DFT results

tetragonal Ca1 Cd1 Ge2 N4 (I-4)
functional: DFT-r2SCAN
magnetization M: 0.00 Bohr magnetons per atom

tetragonal I1 Pt1 Sb1 (P42/mmc)
functional: r2SCAN+rVV10
magnetization M: 0.00 Bohr magnetons per atom

Mg4Sn11Te16 (P4/mmm)
functional: r2SCAN+rVV10
magnetization M: 0.00 Bohr magnetons per atom

orthorhombic Te3 V1 (Cmcm)
functional: r2SCAN+rVV10
magnetization M: 0.00 Bohr magnetons per atom